DFT results

compound  space group  system  functional  remark  harmonic mean of the directional hole effective masses [m₀]
SrMgF$_{4}$ (strontium magnesium fluoride)  Cmc2$_{1}$, #36  ε$_{biax}$ = -1% in the (001) plane  PBE  doubtful  7.135